Computed values

LaY2Al3O9 [Cm]
functional: mBJ
remark: doubtful
average electron effective mass: 6.19 mₑ

As2SO2 [C2]
functional: HSE06+D3
average electron effective mass: 0.82 mₑ

S2As2O9 [P21/c], at 1.5 GPa
functional: r2SCAN+D3(BJ)+SOC
remark: doubtful: the result may have an error that comes from the set-up or the analysis
average electron effective mass: 1.75 mₑ

SnGe4Se3Te2 [I4mm], +2% biaxial strain in the (110) plane
functional: DFT (PBEsol)
remark: doubtful: the gap is so narrow that the bands may be inverted
average electron effective mass: 0.14 mₑ

CdSbS2Cl [C2/m]
functional: r2SCAN meta-GGA
average electron effective mass: 0.39 mₑ

CuBiO2 [P63/mmc]
functional: TASK
average electron effective mass: 0.46 mₑ

HfSnK2Se4 [Imma]
functional: DFT-LDA
remark: doubtful
average electron effective mass: 0.52 mₑ

K2SnF6 [Fm-3m]
functional: DFT-LDA
average electron effective mass: 0.69 mₑ

ZrGeO4 [I41/a], -0.5% biaxial strain in the (001) plane
functional: DFT (PBEsol)
average electron effective mass: 0.86 mₑ

CI3F3Si [C2/m], under 4.5 GPa pressure
functional: HSE06+D3
average electron effective mass: 0.80 mₑ

Cd4Mg2SeTe5 [Cm], on the lattice of Hg4Mg2SeTe5
functional: r2SCAN meta-GGA
average electron effective mass: 0.13 mₑ

Zr2HfS3Se3 [R3], ε_[11-20] = -0.5%, uniaxial
functional: rev-vdW-DF2
remark: doubtful
average electron effective mass: 0.52 mₑ